Calculated properties

compound  space group  system  functional  surface energy σ [J m⁻²]
ScNi4Si  Cmmm  (131) surface, no spin  DFT (r2SCAN)  2.11
FeGa(201) slab  P4/mmm  -  DFT (r2SCAN)  1.40
CrRu11AlGe11(11-21) slab  P3  -  DFT (r2SCAN)  1.87
Ta2O5  Fm-3m  (221) surface  DFT (r2SCAN)  0.83